Manganese at a substitutional site (Mn_Si) in diamond cubic Si (space group Fd-3m) (charge state 0, 3 unpaired spins) was studied in PBEsol (remark: rough, as its electronic state depends on the k-points), where its distance from Mn to Si (the 3 nearest Si) equals 2.36 Å and its distance from Mn to Si (the 4th nearest Si) equals 2.37 Å.